transition-state theory on HSE06-D3(BJ)//r2SCAN+rVV10 predicts that tricarbonyl(trimethylenemethane)ruthenium adsorbed on a full inhibitor layer of benzoic acid (bound by PhCOOH + OH* → C7H5O2* + H2O; 3.4 per nm²) on a-SiO2 (4.1 OH/nm²) (1.45 nm² supercell, gas pressure 10 Pa) (remark: not checked against measurements; one patch of a glass that a learned potential made; the slab has a lower form; with estimated vibrations) has a log10(equilibrium coverage) of the molecularly adsorbed species at 250 °C, as a fraction of sites and with reactions neglected of -9.0.

r2SCAN+rVV10 predicts that the reaction [C3H4F3S]* + HfCl4 → Cl* + [C3H4F3S]HfCl3 at a full inhibitor layer of CF3C2H4SH (bound by CF3C2H4SH + OH* → C3H4SF3* + H2O; 3.3 per nm²), less one molecule per cell, on a-HfO2 (6.7 OH/nm²) (cell footprint 1.19 nm²) (remark: not checked against measurements; one patch of a glass that a learned potential made) has a ΔE, separated reactants → separated products of 0.66 eV.

rev-vdW-DF2//r2SCAN+rVV10 gives the reaction Ru(EtCp)(NC4H4) → Ru(EtCp)* + NC4H4* (Ru(EtCp)(NC4H4) = (ethylcyclopentadienyl)(pyrrolyl)ruthenium) at a full inhibitor layer of butanethiol (bound by BuSH → C4H9S* + ½ H2; 5.6 per nm²) on clean (100) surface of TiN (cell footprint 1.78 nm²) (remark: not checked against measurements; from a constrained structure, not a true saddle; its electronic state is in doubt; the inhibitors move aside, over an unknown barrier; the reference layer relaxed to a lower form) an ETS − EIS, with the adsorbed state as initial state (IS) of 7.13 eV.

RPBE//r2SCAN+rVV10 predicts that RuO4 adsorbed on Ru(0001) surface with a full monolayer of hydrogen adsorbed at fcc sites (cell footprint 1.01 nm²) (remark: not checked against measurements; a lower, reacted state exists; includes a rearrangement of the surface) has a molecular E_ads, negative for exothermic adsorption of 0.53 eV.

transition-state theory on optB88-vdW//r2SCAN+rVV10 gives the reaction [C4H9S]* + Zr(NMe2)4 → NMe2* + [C4H9S]Zr(NMe2)3 (Zr(NMe2)4 = tetrakis(dimethylamido)zirconium) at a full inhibitor layer of butanethiol (bound by BuSH → C4H9S* + ½ H2; 6.1 per nm²), less one molecule per cell, on clean (110) facet of W (1.48 nm² supercell, gas pressure 10 Pa) (remark: not checked against measurements; from a constrained structure, not a true saddle; the reference layer relaxed to a lower form; with estimated vibrations) a log10 of the first-order rate constant for reaction of the adsorbed species, in s⁻¹, at 250 °C of -44.3.